{"formula": "rutile SnO2", "sg": "P42/mnm", "case": "Re on Sn's site, charge +3, atom: Sn with 6 O at 2.02 to 2.23 Å, 3.2 Å from the defect", "xc": "HSE06 ΔSCF on r²SCAN geometries", "remark": "such values missed their lab check, which had only other elements", "Sn 3d core-level shift relative to the perfect crystal [eV]": 1.44}